Calculated properties

compound	space group	system	experimental value	method	result
Ru₂NiAl₃	P4/mmm	on the lattice of Fe2NiAl3	-	DFT-PBEsol	589 nm reflectivity 48.71 %; real part of the complex refractive index at 589 nm 2.015; k (589 nm) 2.574; real part of the complex refractive index at 193 nm 2.306; k (193 nm) 1.496
YAuZn4	F-43m	on the lattice of YRhZn4	-	DFT-r2SCAN	589 nm reflectivity 66.14 %; real part of the complex refractive index at 589 nm 3.672; k (589 nm) 4.642; real part of the complex refractive index at 193 nm 0.953; k (193 nm) 2.086
Cd₄Ga₆O₁₂S	I4̄3m	-	-	DFT-PBEsol	589 nm reflectivity 15.18 %; real part of the complex refractive index at 589 nm 2.271; k (589 nm) 0.102; real part of the complex refractive index at 193 nm 1.927; k (193 nm) 0.684
Y2InGa2N5	I4mm	-	-	DFT-HSE06	589 nm reflectivity 26.23 %; real part of the complex refractive index at 589 nm 3.095; k (589 nm) 0.117; real part of the complex refractive index at 193 nm 2.271; k (193 nm) 1.792
InAl3AsSb3	Amm2	-	-	Hartree-Fock	589 nm reflectivity 15.37 %; real part of the complex refractive index at 589 nm 2.290; k (589 nm) 0.000; real part of the complex refractive index at 193 nm 2.981; k (193 nm) 0.015
AuPdNiGa	Pmmm	-	-	DFT-r2SCAN	589 nm reflectivity 63.30 %; real part of the complex refractive index at 589 nm 2.977; k (589 nm) 4.078; k (193 nm) 1.842
Ca2In3MnS8	R-3m	-	-	DFT-PBEsol	589 nm reflectivity 24.12 %; real part of the complex refractive index at 589 nm 2.813; k (589 nm) 0.540; real part of the complex refractive index at 193 nm 1.748; k (193 nm) 1.923
beta-lead(IV) oxide	-	-	refractive index 2.3 (at 589 nm)	SCAN+rVV10	589 nm reflectivity 19.29 %; real part of the complex refractive index at 589 nm 2.407; k (589 nm) 0.567; real part of the complex refractive index at 193 nm 1.790; k (193 nm) 0.825